DFT results

4H-SiC, As incorporated on the Si sublattice next to Mg incorporated on the Si sublattice, 4H polytype, charge -1, on the Si site with 4 C at 1.88 to 1.89 Å, atom: C with 2 Si at 1.83 to 1.84 Å, 1 As at 1.85 Å and 1 Mg at 2.09 Å, 1.8 Å from the defect
functional: r²SCAN
Bader charge of C (ground state): -2.22 e
change in the Bader charge of C (from the perfect crystal): 0.51 e